Simulation summary

Calculations on the (110) surface of NaEu(C2O4)(SO3)·3H2O (space group P-1) (top layer O (out of OH2), then H, OS, O, 2 H (out of OH2) and H) with r²SCAN+rVV10 yield a surface energy γ of 0.35 J/m².
With r2SCAN, we obtain for the (110) surface of Zr2Sb (space group I4/mmm) (top layer ZrSb, then Zr) an electron work function of 3.94 eV.
With r²SCAN+rVV10 with HSE06 band edges, we obtain for Tl-site Pb (Pb_Tl) in HfTl2Se3 (space group P21/m) (2e site at (0.75, 0.25, 0.5), most favorable growth conditions for the defect) an E_form at the VBM (q = +1) of -0.17 eV and an E_form at the VBM (q = 0) of 0.85 eV.
Calculations on Te-site F (F_Te) in CdHoCsTe3 (space group Cmcm) (Wyckoff position 8f (0, 0.38, 0.54)) with r²SCAN+rVV10 with HSE06 band edges (remark: further charges may be stable) yield a luminescence band width at 300 K for capture of a hole by the defect with charge -1 of 0.46 eV.
With r2SCAN, we obtain for the N–S complex (N_Si–S_Si) in diamond cubic silicon a (+/0) CTL above the VBM of 0.70 eV.
Calculations on Ba on K's site in K2LiAlP2 (space group Ibam) with r²SCAN with HSE06 band edges (remark: further charges may be stable) yield a no-phonon line energy for hole trapping by the defect in charge state 0 of 2.32 eV, a lattice reorganization energy λ (h⁺ capture, initial q = 0) of 0.31 eV, a mean phonon energy ħω for hole capture at q = 0 of 29 meV, a lower bound on the HR factor for hole capture at charge 0 of 10.7, a classical hole capture barrier (q = 0) of 3.29 eV and a peak emission energy E_em for hole capture at charge 0 (if radiative) of 2.01 eV.
Calculations on the Ge–H complex (Ge_La–H_i) in A-lanthana with HSE06 (remark: the host may rearrange around Ge_La–H_i(0)) yield a metastable (+/0) CTL above the VBM of 2.51 eV, a metastable (+/0) CTL below the CBM of 2.80 eV, a metastable (0/−) CTL above the VBM of 4.75 eV and a metastable (0/−) CTL below the CBM of 0.55 eV.
Calculations on Mg on Sc's site in YScO2Se (space group P21/m) with r²SCAN with HSE06 band edges (remark: further charges may be stable) yield a (0/−) CTL above the VBM of 0.38 eV and a (0/−) CTL below the CBM of 2.86 eV.